Simulation summary

GW (G0W0 from r2SCAN) run on BaLaCuS3 in Cmcm, No. 63 finished: computed band gap = 2.0 eV